Simulation summary

| crystal | symmetry | case | method | remark | result |
|---|---|---|---|---|---|
| iron silicide (Fe<sub>2</sub>Si) | I4/mmm | (001) slab, 13.2 Å slab | DFT (PBEsol) | - | magnetic moment 0.96 μB/atom |
| ordered KTa<sub>0.5</sub>Nb<sub>0.5</sub>O<sub>3</sub> | P4/mmm | neutral vacancy on the O sublattice (VO) (next to 2 Ta), simulation box of 30 atoms | DFT (PBE) | doubtful: the moment doesn't fit the electron count, so bands are partly filled on this k-mesh | net spin moment of the cell 0.822 μB; largest spin moment on one atom 0.081 μB |
| hexagonal-diamond Ge(11-20) surface | - | 10.0-Å-thick slab passivated with hydrogen | DFT (PBEsol) | - | surface energy relative to the bulk and H2 molecules 0.370 J/m² |
| MgSiO3 | R32 | Ga substituting for Si, 1 in 8 | DFT (PBE) | - | substitution energy 4.02 eV |